Relaxed structures from a DFT study of the reaction O-H* + SnMe(NMe2)3 → O-SnMe(NMe2)2* + HNMe2 (first ligand exchange) on amorphous InGaZnO4 with 6.9 OH per nm²

They can include metastable forms, forms that only their symmetry keeps from distorting, and reference structures, such as a clean host or a free molecule. Many lattices were held, and may come from another functional. Learned potentials proposed many of the starting structures, and made any amorphous part.

A slab (7 C, 12 Ga, 35 H, 12 In, 3 N, 55 O, 1 Sn and 12 Zn atoms), relaxed in r2SCAN+rVV10 with the first 49 atoms held:
137
Lattice="10.829 0 0 0.3179 10.7511 0 0 0 30" pbc="T T F"
H 6.159 1.301 6.038
H 9.985 6.903 6
O 6.706 1.677 6.732
H 1.832 8.44 6.737
O 10.09 6.826 6.95
O 8.868 9.608 7.05
H 6.772 5.285 7.134
O 2.513 8.651 7.381
H 3.297 10.146 7.561
Zn 3.717 7.121 7.902
Zn 6.086 3.032 8.03
O 6.423 4.947 7.963
O 2.601 5.678 8.016
In 7.698 0.346 8.124
Zn 0.766 6.134 8.088
Ga 9.493 8.29 8.071
O 3.888 10.652 8.162
O 5.386 7.717 8.442
O 4.489 2.702 9.114
O 0.259 7.92 9.051
O 1.716 3.176 9.243
Zn 1.709 9.127 9.236
Ga 4.83 9.322 9.173
O 7.258 2.042 9.269
In 2.622 1.39 9.402
H 9.552 5.044 9.396
O 10.501 5.272 9.447
O 8.415 7.617 9.45
O 6.345 10.305 9.376
In 3.377 4.463 9.578
In 6.727 6.307 9.645
O 9.246 10.39 9.787
O 0.994 0.127 9.881
O 3.435 8.628 10.243
In 5.629 1.426 10.6
O 8.09 4.944 10.619
O 4.987 5.459 10.582
Ga 10.218 0.599 10.681
O 9.913 2.411 10.734
Zn 8.079 2.971 10.749
In 10.23 7.105 10.838
In 7.68 9.351 10.783
In 0.573 3.853 10.89
O 3.678 0.929 11.12
O 2.184 5.177 11.183
Zn 4.381 7.154 11.381
O 6.286 7.765 11.385
O 6.467 2.804 11.964
Zn 2.419 8.978 11.968
O 0.549 8.523 11.888
O 6.559 0.053 11.99
O 1.54 2.338 12.115
O 10.4 5.539 12.204
Zn 5.664 4.559 12.291
Ga 8.677 4.986 12.438
O 9.956 0.342 12.54
O 8.749 8.313 12.508
Ga 2.89 1.2 12.892
O 3.324 7.333 12.91
Ga 7.08 7.539 13.064
Ga 10.284 9.336 13.135
O 8.907 3.298 13.184
O 7.165 5.709 13.216
In 2.323 5.424 13.264
O 3.022 10.12 13.336
In 10.761 2.179 13.458
In 6.533 1.231 13.624
O 4.289 4.637 13.696
O 4.449 1.668 13.904
Zn 4.081 8.637 14.176
O 6.004 8.338 14.306
O 0.946 4.079 14.448
O 1.621 1.372 14.526
O 1.225 6.641 14.646
Ga 4.749 3.26 14.811
O 10.726 9.59 14.918
O 6.622 2.888 15.03
Ga 8.4 3.418 14.985
H 1.699 7.33 15.146
O 7.731 10.69 15.069
Zn 1.85 10.336 15.274
O 9.064 5.096 15.425
O 9.708 2.151 15.463
Ga 10.982 5.386 15.632
H 5.874 5.985 15.552
Zn 9.19 0.338 15.744
Ga 6.884 9.18 15.721
O 2.919 8.748 15.774
In 1.384 2.66 16.161
O 8.177 7.941 16.204
O 3.592 3.212 16.298
O 6.218 5.628 16.383
Zn 10.094 8.473 16.444
H 3.533 8.944 16.502
Ga 7.984 6.137 16.568
H 3.819 3.889 16.946
O 10.696 6.776 16.944
O 5.553 9.508 16.937
O 1.36 0.743 17.079
H 5.45 10.454 17.088
O 0.633 4.332 17.171
H 2.342 6.102 17.465
O 9.929 10.18 17.456
H 0.573 0.507 17.595
H 8.939 3.447 17.702
H 7.204 3.753 18.037
H 9.24 10.173 18.127
N 8.507 5.425 18.328
H 2.132 8.283 18.333
C 8.234 3.973 18.355
N 2.322 6.194 18.48
H 3.814 7.716 18.483
H 4.235 5.286 18.704
Sn 10.813 5.713 18.719
H 2.817 4.181 18.824
C 2.781 7.552 18.815
H 0.986 2.693 18.939
C 3.202 5.174 19.063
H 6.603 5.848 19.167
C 7.662 6.079 19.342
H 7.782 7.164 19.291
H 8.376 3.583 19.369
H 10.756 8.351 19.427
H 10.332 2.235 19.788
C 0.435 2.829 19.869
H 2.732 7.689 19.897
C 10.623 7.446 20.025
N 0.205 4.226 20.144
H 3.191 5.275 20.15
H 7.925 5.743 20.353
H 9.655 7.491 20.522
H 1.029 2.372 20.677
H 0.571 7.414 20.792
C 10.374 4.398 21.418
H 9.403 3.868 21.481
H 10.191 5.453 21.632
H 0.167 4 22.236

A slab (7 C, 12 Ga, 35 H, 12 In, 3 N, 55 O, 1 Sn and 12 Zn atoms), relaxed in r2SCAN+rVV10 with the first 49 atoms held:
137
Lattice="10.829 0 0 0.3179 10.7511 0 0 0 30" pbc="T T F"
H 6.159 1.301 6.038
H 9.985 6.903 6
O 6.706 1.677 6.732
H 1.831 8.44 6.737
O 10.09 6.826 6.95
O 8.868 9.608 7.05
H 6.772 5.285 7.134
O 2.513 8.651 7.381
H 3.297 10.146 7.561
Zn 3.717 7.121 7.902
Zn 6.086 3.032 8.03
O 6.423 4.947 7.963
O 2.601 5.678 8.016
In 7.698 0.346 8.124
Zn 0.766 6.134 8.088
Ga 9.493 8.29 8.071
O 3.888 10.652 8.162
O 5.386 7.717 8.442
O 4.489 2.702 9.114
O 0.259 7.92 9.051
O 1.716 3.176 9.243
Zn 1.709 9.127 9.236
Ga 4.83 9.322 9.173
O 7.258 2.042 9.269
In 2.622 1.39 9.402
H 9.552 5.044 9.396
O 10.501 5.272 9.447
O 6.345 10.305 9.376
O 8.415 7.617 9.45
In 3.377 4.463 9.578
In 6.727 6.307 9.645
O 9.246 10.389 9.787
O 0.994 0.127 9.881
O 3.435 8.629 10.243
In 5.629 1.426 10.6
O 8.09 4.944 10.619
O 4.987 5.459 10.582
Ga 10.218 0.599 10.681
O 9.913 2.411 10.734
Zn 8.079 2.971 10.749
In 10.23 7.105 10.838
In 7.68 9.351 10.783
In 0.573 3.853 10.89
O 3.678 0.929 11.12
O 2.184 5.177 11.183
Zn 4.381 7.154 11.381
O 6.287 7.765 11.385
O 6.467 2.804 11.964
Zn 2.419 8.977 11.968
O 0.556 8.51 11.894
O 6.598 0.075 11.977
O 1.542 2.361 12.128
O 10.402 5.541 12.217
Zn 5.664 4.566 12.287
Ga 8.676 4.978 12.447
O 9.966 0.356 12.54
O 8.756 8.314 12.5
Ga 2.901 1.19 12.873
O 3.312 7.319 12.914
Ga 7.086 7.537 13.072
Ga 10.28 9.35 13.112
O 8.902 3.302 13.22
O 7.169 5.709 13.227
In 2.302 5.419 13.286
O 3.035 10.106 13.328
In 10.769 2.203 13.486
In 6.597 1.267 13.605
O 4.246 4.565 13.634
O 4.491 1.609 13.859
Zn 4.104 8.629 14.158
O 6.026 8.436 14.253
O 1.645 1.349 14.484
O 0.957 4.071 14.526
Ga 4.731 3.207 14.754
O 1.408 6.559 14.901
O 10.774 9.597 14.883
O 6.616 2.946 15.046
Ga 8.422 3.407 15.041
O 7.455 0 15.068
Zn 1.878 10.315 15.222
H 1.877 7.314 15.311
O 9.734 2.136 15.474
O 9.129 5.02 15.551
Ga 6.919 9.232 15.68
Zn 9.23 0.336 15.772
Ga 0.246 5.347 15.814
O 2.945 8.749 15.766
H 5.615 5.644 16.007
H 3.893 6.131 16.037
In 1.589 2.598 16.134
O 8.202 7.994 16.113
O 3.675 3.141 16.269
Zn 10.207 8.479 16.375
H 3.521 8.955 16.519
C 4.848 6.186 16.561
H 5.151 7.228 16.677
Ga 8.566 6.307 16.794
O 5.615 9.557 16.939
O 10.391 6.712 17.012
H 5.414 10.5 16.971
O 1.489 0.693 17.059
H 4.193 3.111 17.169
O 0.894 4.228 17.258
O 10.041 10.159 17.44
H 0.693 0.471 17.565
H 2.422 7.18 17.594
H 1.524 4.673 17.9
O 7.497 5.473 17.973
H 6.892 3.287 18.066
H 9.367 10.117 18.126
H 6.146 1.671 18.178
Sn 4.643 5.349 18.499
C 6.181 2.676 18.622
N 4.846 3.273 18.577
C 2.197 6.973 18.643
H 7.211 5.961 18.779
H 1.112 7.061 18.757
H 3.888 1.463 19.035
N 2.625 5.614 19.012
H 5.488 8.192 19.169
H 2.883 2.896 19.253
H 2.676 7.752 19.26
C 3.896 2.506 19.38
H 6.552 2.572 19.653
N 5.8 6.259 19.966
C 5.573 7.689 20.139
C 2.279 5.387 20.414
H 4.143 2.503 20.453
H 1.186 5.391 20.53
H 4.671 7.918 20.73
H 6.428 8.137 20.667
H 2.649 4.423 20.768
H 6.075 4.497 21.08
H 2.68 6.17 21.078
C 5.917 5.567 21.24
H 6.785 5.95 21.796
H 5.034 5.691 21.889

A slab (7 C, 12 Ga, 35 H, 12 In, 3 N, 55 O, 1 Sn and 12 Zn atoms), relaxed in r2SCAN+rVV10 with the first 49 atoms held:
137
Lattice="10.829 0 0 0.3179 10.7511 0 0 0 30" pbc="T T F"
H 6.159 1.301 6.038
H 9.985 6.903 6
O 6.706 1.677 6.732
H 1.831 8.44 6.737
O 10.09 6.826 6.95
O 8.868 9.608 7.05
H 6.772 5.285 7.134
O 2.513 8.651 7.381
H 3.297 10.146 7.561
Zn 3.717 7.121 7.902
Zn 6.086 3.032 8.03
O 6.423 4.947 7.963
O 2.601 5.678 8.016
In 7.698 0.346 8.124
Zn 0.766 6.134 8.088
Ga 9.493 8.29 8.071
O 3.888 10.652 8.162
O 5.386 7.717 8.442
O 4.489 2.702 9.114
O 0.259 7.92 9.051
O 1.716 3.176 9.243
Zn 1.709 9.127 9.236
Ga 4.83 9.322 9.173
O 7.258 2.042 9.269
In 2.622 1.39 9.402
H 9.552 5.044 9.396
O 10.501 5.272 9.447
O 6.345 10.305 9.376
O 8.415 7.617 9.45
In 3.377 4.463 9.578
In 6.727 6.307 9.645
O 9.246 10.389 9.787
O 0.994 0.127 9.881
O 3.435 8.629 10.243
In 5.629 1.426 10.6
O 8.09 4.944 10.619
O 4.987 5.459 10.582
Ga 10.218 0.599 10.681
O 9.913 2.411 10.734
Zn 8.079 2.971 10.749
In 10.23 7.105 10.838
In 7.68 9.351 10.783
In 0.573 3.853 10.89
O 3.678 0.929 11.12
O 2.184 5.177 11.183
Zn 4.381 7.154 11.381
O 6.287 7.765 11.385
O 6.467 2.804 11.964
Zn 2.419 8.977 11.968
O 0.556 8.509 11.895
O 6.595 0.074 11.976
O 1.542 2.358 12.128
O 10.403 5.544 12.218
Zn 5.664 4.567 12.288
Ga 8.677 4.982 12.444
O 9.967 0.356 12.54
O 8.755 8.315 12.5
Ga 2.9 1.19 12.873
O 3.306 7.318 12.911
Ga 7.085 7.54 13.074
Ga 10.278 9.351 13.111
O 8.905 3.304 13.212
O 7.172 5.711 13.232
In 2.298 5.42 13.29
O 3.03 10.107 13.331
In 10.773 2.202 13.49
In 6.59 1.268 13.602
O 4.248 4.575 13.638
O 4.488 1.613 13.857
O 6.015 8.441 14.245
Zn 4.096 8.623 14.159
O 1.648 1.35 14.49
O 0.954 4.069 14.52
Ga 4.725 3.213 14.755
O 1.415 6.549 14.921
O 10.777 9.594 14.881
O 6.612 2.949 15.042
Ga 8.417 3.397 15.027
O 7.453 0 15.057
Zn 1.883 10.312 15.223
H 1.889 7.297 15.338
O 9.727 2.13 15.469
O 9.126 5.001 15.564
Ga 6.907 9.239 15.669
Zn 9.226 0.331 15.768
Ga 0.253 5.331 15.827
O 2.949 8.742 15.772
In 1.6 2.594 16.143
H 5.71 5.65 16.11
H 3.997 6.143 16.112
O 8.193 7.983 16.053
O 3.682 3.146 16.275
Zn 10.214 8.473 16.365
H 3.525 8.945 16.525
C 4.938 6.191 16.661
Ga 8.561 6.324 16.756
H 5.24 7.23 16.798
O 5.63 9.585 16.944
H 5.38 10.516 16.907
O 10.38 6.706 17.017
O 1.49 0.682 17.058
H 4.223 3.105 17.168
O 0.893 4.214 17.264
O 10.013 10.142 17.436
H 0.702 0.461 17.577
H 2.519 7.175 17.646
H 6.914 3.29 17.877
H 1.571 4.665 17.89
H 6.259 1.66 18.13
O 7.49 5.625 18.06
H 9.327 10.088 18.109
C 6.276 2.687 18.524
N 4.918 3.226 18.54
Sn 4.68 5.313 18.582
C 2.254 6.899 18.67
H 8.047 5.284 18.768
H 1.173 7.039 18.769
N 2.601 5.49 18.938
H 4.089 1.355 19.001
H 2.993 2.716 19.228
C 4.03 2.395 19.35
H 2.758 7.592 19.365
H 5.455 8.087 19.433
H 6.726 2.654 19.528
H 7.043 7.452 19.886
C 5.98 7.483 20.18
C 2.184 5.19 20.311
N 5.386 6.162 20.301
H 4.28 2.404 20.422
H 1.097 5.321 20.397
H 2.419 4.16 20.583
H 7.19 5.18 20.929
H 2.667 5.854 21.044
H 5.911 8.008 21.144
C 6.127 5.319 21.212
H 5.67 4.327 21.285
H 6.127 5.758 22.22

A slab (7 C, 12 Ga, 35 H, 12 In, 3 N, 55 O, 1 Sn and 12 Zn atoms), relaxed in r2SCAN+rVV10 with the first 49 atoms held:
137
Lattice="10.829 0 0 0.3179 10.7511 0 0 0 30" pbc="T T F"
H 6.159 1.301 6.038
H 9.985 6.903 6
O 6.706 1.677 6.732
H 1.831 8.44 6.737
O 10.09 6.826 6.95
O 8.868 9.608 7.05
H 6.772 5.285 7.134
O 2.513 8.651 7.381
H 3.297 10.146 7.561
Zn 3.717 7.121 7.902
Zn 6.086 3.032 8.03
O 6.423 4.947 7.963
O 2.601 5.678 8.016
In 7.698 0.346 8.124
Zn 0.766 6.134 8.088
Ga 9.493 8.29 8.071
O 3.888 10.652 8.162
O 5.386 7.717 8.442
O 4.489 2.702 9.114
O 0.259 7.92 9.051
O 1.716 3.176 9.243
Zn 1.709 9.127 9.236
Ga 4.83 9.322 9.173
O 7.258 2.042 9.269
In 2.622 1.39 9.402
H 9.552 5.044 9.396
O 10.501 5.272 9.447
O 6.345 10.305 9.376
O 8.415 7.617 9.45
In 3.377 4.463 9.578
In 6.727 6.307 9.645
O 9.246 10.389 9.787
O 0.994 0.127 9.881
O 3.435 8.629 10.243
In 5.629 1.426 10.6
O 8.09 4.944 10.619
O 4.987 5.459 10.582
Ga 10.218 0.599 10.681
O 9.913 2.411 10.734
Zn 8.079 2.971 10.749
In 10.23 7.105 10.838
In 7.68 9.351 10.783
In 0.573 3.853 10.89
O 3.678 0.929 11.12
O 2.184 5.177 11.183
Zn 4.381 7.154 11.381
O 6.287 7.765 11.385
O 6.467 2.804 11.964
Zn 2.419 8.977 11.968
O 0.565 8.509 11.881
O 6.579 0.066 11.987
O 1.531 2.363 12.13
O 10.402 5.547 12.223
Zn 5.657 4.559 12.303
Ga 8.672 4.987 12.439
O 9.964 0.36 12.533
O 8.762 8.324 12.453
Ga 2.894 1.197 12.866
O 3.308 7.315 12.917
Ga 7.111 7.548 13.096
Ga 10.278 9.351 13.082
O 8.918 3.319 13.213
O 7.175 5.716 13.242
In 2.308 5.407 13.279
O 3.035 10.104 13.333
In 10.772 2.196 13.509
In 6.531 1.271 13.606
O 4.238 4.553 13.627
O 4.451 1.621 13.878
Zn 4.088 8.632 14.15
O 5.993 8.449 14.265
O 1.656 1.351 14.475
O 0.984 4.051 14.539
Ga 4.662 3.211 14.82
O 10.817 9.629 14.833
O 1.362 6.556 14.879
O 6.58 2.951 15.023
Ga 8.381 3.338 15.009
O 7.413 0.042 15.095
Zn 1.885 10.323 15.196
H 1.869 7.283 15.302
O 9.691 2.086 15.445
O 8.414 7.889 15.434
Ga 7.078 9.166 15.587
O 9.108 4.895 15.655
Zn 9.226 0.298 15.771
Ga 0.241 5.289 15.787
H 3.918 6.156 15.8
O 2.887 8.702 15.753
H 5.603 5.627 15.938
In 1.78 2.578 16.134
Zn 10.37 8.405 16.228
O 3.714 3.248 16.356
C 4.79 6.136 16.46
Ga 8.57 6.415 16.525
H 3.292 8.795 16.622
H 5.096 7.155 16.693
O 1.501 0.664 17.038
O 10.381 6.675 16.979
O 0.914 4.188 17.234
H 4.054 4.484 17.322
O 6.353 9.001 17.274
O 9.961 9.996 17.369
H 7.01 3.003 17.494
H 0.714 0.476 17.567
N 4.428 5.411 17.695
H 2.498 6.286 17.728
H 6.131 9.84 17.69
O 7.285 6.4 17.831
H 6.92 7.311 17.888
H 0.332 4.105 17.995
H 9.281 9.882 18.04
H 8.408 3.913 18.143
C 7.448 3.459 18.388
C 3.342 6.122 18.404
H 3.844 2.77 18.543
H 3.715 7.085 18.767
Sn 6.032 4.897 19.125
H 7.579 2.69 19.151
H 3.014 5.517 19.251
H 4.896 1.718 19.501
C 4.165 2.552 19.565
H 3.298 2.16 20.118
H 8.202 6.893 20.051
N 4.7 3.727 20.229
N 6.21 6.373 20.489
H 7.169 8.265 20.487
C 7.378 7.2 20.695
H 4.283 6.03 21.248
H 4.774 7.741 21.224
C 5.127 6.708 21.387
H 5.94 2.539 21.515
C 5.196 3.36 21.544
H 7.719 7.138 21.741
H 5.66 4.214 22.044
H 4.369 3.009 22.18
H 5.443 6.639 22.441

A slab (7 C, 12 Ga, 35 H, 12 In, 3 N, 55 O, 1 Sn and 12 Zn atoms), relaxed in r2SCAN+rVV10 with the first 49 atoms held:
137
Lattice="10.829 0 0 0.3179 10.7511 0 0 0 30" pbc="T T F"
H 6.159 1.301 6.038
H 9.985 6.903 6
O 6.706 1.677 6.732
H 1.832 8.44 6.737
O 10.09 6.826 6.95
O 8.868 9.608 7.05
H 6.772 5.285 7.134
O 2.513 8.651 7.381
H 3.297 10.146 7.561
Zn 3.717 7.121 7.902
Zn 6.086 3.032 8.03
O 6.423 4.947 7.963
O 2.601 5.678 8.016
In 7.698 0.346 8.124
Zn 0.766 6.134 8.088
Ga 9.493 8.29 8.071
O 3.888 10.652 8.162
O 5.386 7.717 8.442
O 4.489 2.702 9.114
O 0.259 7.92 9.051
O 1.716 3.176 9.243
Zn 1.709 9.127 9.236
Ga 4.83 9.322 9.173
O 7.258 2.042 9.269
In 2.622 1.39 9.402
H 9.552 5.044 9.396
O 10.501 5.272 9.447
O 8.415 7.617 9.45
O 6.345 10.305 9.376
In 3.377 4.463 9.578
In 6.727 6.307 9.645
O 9.246 10.39 9.787
O 0.994 0.127 9.881
O 3.435 8.628 10.243
In 5.629 1.426 10.6
O 8.09 4.944 10.619
O 4.987 5.459 10.582
Ga 10.218 0.599 10.681
O 9.913 2.411 10.734
Zn 8.079 2.971 10.749
In 10.23 7.105 10.838
In 7.68 9.351 10.783
In 0.573 3.853 10.89
O 3.678 0.929 11.12
O 2.184 5.177 11.183
Zn 4.381 7.154 11.381
O 6.286 7.765 11.385
O 6.467 2.804 11.964
Zn 2.419 8.978 11.968
O 0.556 8.509 11.895
O 6.596 0.073 11.978
O 1.542 2.36 12.126
O 10.402 5.541 12.216
Zn 5.664 4.566 12.286
Ga 8.676 4.979 12.446
O 9.964 0.356 12.539
O 8.755 8.313 12.5
Ga 2.9 1.191 12.873
O 3.312 7.32 12.914
Ga 7.084 7.537 13.072
Ga 10.278 9.35 13.112
O 8.9 3.302 13.218
O 7.168 5.709 13.228
In 2.303 5.42 13.285
O 3.035 10.107 13.329
In 10.768 2.204 13.484
In 6.596 1.267 13.605
O 4.247 4.567 13.634
O 4.49 1.609 13.86
Zn 4.102 8.629 14.159
O 6.025 8.433 14.256
O 1.643 1.349 14.482
O 0.956 4.072 14.522
Ga 4.729 3.209 14.754
O 1.409 6.56 14.9
O 10.772 9.596 14.883
O 6.615 2.946 15.046
Ga 8.42 3.409 15.04
O 7.452 0 15.07
Zn 1.876 10.314 15.221
H 1.878 7.313 15.313
O 9.733 2.137 15.472
O 9.129 5.021 15.546
Ga 6.916 9.232 15.682
Zn 9.228 0.337 15.771
Ga 0.245 5.348 15.81
O 2.945 8.749 15.768
H 5.611 5.645 16.016
H 3.89 6.134 16.045
In 1.586 2.597 16.132
O 8.2 7.997 16.12
O 3.672 3.141 16.268
Zn 10.206 8.48 16.376
H 3.521 8.957 16.52
C 4.844 6.184 16.572
H 5.149 7.224 16.695
Ga 8.566 6.306 16.792
O 5.614 9.559 16.942
O 10.391 6.711 17.01
H 5.407 10.5 16.968
O 1.486 0.693 17.057
H 4.192 3.102 17.168
O 0.892 4.228 17.254
O 10.039 10.161 17.44
H 0.69 0.47 17.563
H 2.423 7.181 17.608
H 1.523 4.672 17.897
O 7.498 5.463 17.964
H 6.89 3.284 18.079
H 9.362 10.117 18.123
H 6.151 1.664 18.177
Sn 4.633 5.334 18.503
C 6.177 2.667 18.627
N 4.84 3.257 18.577
C 2.194 6.965 18.654
H 7.214 5.938 18.777
H 1.109 7.058 18.766
H 3.887 1.441 19.022
N 2.614 5.6 19.011
H 2.874 2.868 19.239
H 5.522 8.164 19.168
H 2.675 7.734 19.281
C 3.888 2.483 19.371
H 6.542 2.559 19.66
N 5.793 6.228 19.974
C 5.598 7.664 20.14
H 4.129 2.478 20.444
C 2.26 5.359 20.41
H 1.167 5.363 20.52
H 4.701 7.915 20.731
H 6.462 8.097 20.666
H 2.629 4.392 20.756
H 6.021 4.465 21.096
H 2.659 6.135 21.083
C 5.896 5.54 21.251
H 6.777 5.9 21.802
H 5.019 5.694 21.902

A slab (5 C, 12 Ga, 28 H, 12 In, 2 N, 55 O, 1 Sn and 12 Zn atoms), relaxed in r2SCAN+rVV10 with the first 49 atoms held:
127
Lattice="10.829 0 0 0.3179 10.7511 0 0 0 30" pbc="T T F"
H 6.159 1.301 6.038
H 9.985 6.903 6
O 6.706 1.677 6.732
H 1.831 8.44 6.737
O 10.09 6.826 6.95
O 8.868 9.608 7.05
H 6.772 5.285 7.134
O 2.513 8.651 7.381
H 3.297 10.146 7.561
Zn 3.717 7.121 7.902
Zn 6.086 3.032 8.03
O 6.423 4.947 7.963
O 2.601 5.678 8.016
In 7.698 0.346 8.124
Zn 0.766 6.134 8.088
Ga 9.493 8.29 8.071
O 3.888 10.652 8.162
O 5.386 7.717 8.442
O 4.489 2.702 9.114
O 0.259 7.92 9.051
O 1.716 3.176 9.243
Zn 1.709 9.127 9.236
Ga 4.83 9.322 9.173
O 7.258 2.042 9.269
In 2.622 1.39 9.402
H 9.552 5.044 9.396
O 10.501 5.272 9.447
O 6.345 10.305 9.376
O 8.415 7.617 9.45
In 3.377 4.463 9.578
In 6.727 6.307 9.645
O 9.246 10.389 9.787
O 0.994 0.127 9.881
O 3.435 8.629 10.243
In 5.629 1.426 10.6
O 8.09 4.944 10.619
O 4.987 5.459 10.582
Ga 10.218 0.599 10.681
O 9.913 2.411 10.734
Zn 8.079 2.971 10.749
In 10.23 7.105 10.838
In 7.68 9.351 10.783
In 0.573 3.853 10.89
O 3.678 0.929 11.12
O 2.184 5.177 11.183
Zn 4.381 7.154 11.381
O 6.287 7.765 11.385
O 6.467 2.804 11.964
Zn 2.419 8.977 11.968
O 0.554 8.519 11.881
O 6.565 0.061 11.981
O 1.539 2.332 12.113
O 10.396 5.541 12.209
Zn 5.661 4.56 12.29
Ga 8.674 4.982 12.438
O 9.963 0.34 12.541
O 8.756 8.316 12.487
Ga 2.89 1.197 12.892
O 3.313 7.328 12.907
Ga 7.09 7.555 13.067
Ga 10.285 9.331 13.125
O 8.911 3.307 13.21
O 7.179 5.723 13.236
In 2.316 5.434 13.269
O 3.018 10.115 13.341
In 10.764 2.178 13.461
In 6.523 1.24 13.613
O 4.296 4.648 13.697
O 4.441 1.681 13.908
O 5.984 8.415 14.24
Zn 4.067 8.629 14.184
O 0.946 4.076 14.43
O 1.622 1.354 14.521
O 1.213 6.658 14.684
Ga 4.752 3.272 14.823
O 10.739 9.551 14.908
O 6.618 2.877 15.036
Ga 8.405 3.366 15.013
O 7.761 10.721 15.033
H 1.735 7.31 15.2
H 5.863 5.875 15.286
Zn 1.837 10.31 15.265
O 9.727 2.112 15.47
O 9.071 4.983 15.602
Ga 0.198 5.365 15.643
Ga 6.917 9.204 15.644
Zn 9.223 0.295 15.742
O 2.871 8.697 15.754
O 8.218 7.895 15.867
In 1.43 2.617 16.159
O 6.141 5.633 16.181
O 3.592 3.236 16.305
Ga 7.875 6.175 16.438
Zn 10.097 8.372 16.377
H 3.386 8.78 16.568
H 3.669 4.045 16.828
O 10.58 6.662 17.024
O 5.728 9.426 17.005
O 1.359 0.699 17.068
O 0.786 4.317 17.148
H 5.585 10.36 17.194
O 9.89 10.067 17.423
H 0.591 0.46 17.607
H 9.195 10.08 18.088
H 7.303 4.016 18.376
N 8.202 5.933 18.369
Sn 10.391 5.287 18.555
H 9.475 2.748 18.704
H 0.847 8.048 18.705
H 6.21 5.342 18.796
H 8.83 7.913 18.76
C 7.232 4.965 18.912
H 7.074 7.664 18.911
C 8.059 7.214 19.092
C 9.964 3.37 19.457
H 0.1 2.921 19.702
C 1.036 7.72 19.728
H 2.129 7.703 19.875
H 7.422 4.783 19.976
N 0.443 6.425 19.97
H 8.19 7.06 20.169
H 9.342 3.424 20.35
H 0.628 8.483 20.412
C 0.716 5.919 21.294
H 0.273 4.93 21.439
H 1.799 5.83 21.486
H 0.304 6.583 22.073

A slab (5 C, 12 Ga, 28 H, 12 In, 2 N, 55 O, 1 Sn and 12 Zn atoms), relaxed in r2SCAN+rVV10 with the first 49 atoms held:
127
Lattice="10.829 0 0 0.3179 10.7511 0 0 0 30" pbc="T T F"
H 6.159 1.301 6.038
H 9.985 6.903 6
O 6.706 1.677 6.732
H 1.831 8.44 6.737
O 10.09 6.826 6.95
O 8.868 9.608 7.05
H 6.772 5.285 7.134
O 2.513 8.651 7.381
H 3.297 10.146 7.561
Zn 3.717 7.121 7.902
Zn 6.086 3.032 8.03
O 6.423 4.947 7.963
O 2.601 5.678 8.016
In 7.698 0.346 8.124
Zn 0.766 6.134 8.088
Ga 9.493 8.29 8.071
O 3.888 10.652 8.162
O 5.386 7.717 8.442
O 4.489 2.702 9.114
O 0.259 7.92 9.051
O 1.716 3.176 9.243
Zn 1.709 9.127 9.236
Ga 4.83 9.322 9.173
O 7.258 2.042 9.269
In 2.622 1.39 9.402
H 9.552 5.044 9.396
O 10.501 5.272 9.447
O 6.345 10.305 9.376
O 8.415 7.617 9.45
In 3.377 4.463 9.578
In 6.727 6.307 9.645
O 9.246 10.389 9.787
O 0.994 0.127 9.881
O 3.435 8.629 10.243
In 5.629 1.426 10.6
O 8.09 4.944 10.619
O 4.987 5.459 10.582
Ga 10.218 0.599 10.681
O 9.913 2.411 10.734
Zn 8.079 2.971 10.749
In 10.23 7.105 10.838
In 7.68 9.351 10.783
In 0.573 3.853 10.89
O 3.678 0.929 11.12
O 2.184 5.177 11.183
Zn 4.381 7.154 11.381
O 6.287 7.765 11.385
O 6.467 2.804 11.964
Zn 2.419 8.977 11.968
O 0.553 8.519 11.884
O 6.56 0.057 11.984
O 1.54 2.34 12.114
O 10.399 5.539 12.209
Zn 5.663 4.56 12.291
Ga 8.676 4.981 12.438
O 9.961 0.338 12.539
O 8.754 8.314 12.494
Ga 2.89 1.199 12.892
O 3.317 7.33 12.908
Ga 7.087 7.55 13.065
Ga 10.285 9.331 13.129
O 8.91 3.298 13.196
O 7.176 5.718 13.228
In 2.319 5.432 13.269
O 3.026 10.116 13.337
In 10.762 2.175 13.458
In 6.521 1.236 13.617
O 4.292 4.645 13.696
O 4.441 1.681 13.911
Zn 4.076 8.629 14.183
O 5.994 8.386 14.264
O 1.619 1.357 14.513
O 0.952 4.071 14.459
O 1.221 6.65 14.676
Ga 4.749 3.273 14.823
O 10.737 9.562 14.91
O 6.616 2.879 15.035
Ga 8.401 3.373 14.999
O 7.753 10.714 15.043
H 1.736 7.306 15.191
Zn 1.847 10.311 15.254
H 5.865 5.96 15.372
O 9.72 2.12 15.467
O 9.069 5.01 15.527
Ga 0.18 5.374 15.642
Zn 9.215 0.303 15.744
Ga 6.903 9.203 15.672
O 2.881 8.701 15.752
O 8.207 7.923 15.987
In 1.417 2.62 16.16
O 6.176 5.645 16.231
O 3.581 3.241 16.305
Zn 10.112 8.403 16.403
Ga 7.923 6.165 16.464
H 3.416 8.815 16.551
H 3.686 4.034 16.847
O 10.579 6.68 16.993
O 5.659 9.47 16.976
O 1.383 0.696 17.051
H 5.527 10.409 17.146
O 0.704 4.301 17.177
O 9.92 10.104 17.437
H 0.613 0.451 17.586
H 7.543 3.782 18.106
H 9.225 10.123 18.103
H 9.525 2.507 18.182
N 8.292 5.747 18.364
Sn 10.497 5.363 18.625
H 6.363 4.95 18.714
C 7.409 4.635 18.777
H 8.657 7.754 18.937
H 6.953 7.264 19.035
H 10.871 1.834 19.109
C 9.933 2.412 19.193
C 7.985 6.93 19.198
H 0.605 7.732 19.486
H 9.232 1.798 19.785
N 10.135 3.704 19.81
H 7.654 4.311 19.792
C 0.574 6.761 19.981
H 1.592 6.443 20.213
H 8.112 6.697 20.262
H 10.836 6.831 20.91
H 1.008 3.088 20.955
C 10.851 3.577 21.062
H 0.182 4.553 21.527
H 10.271 2.97 21.775
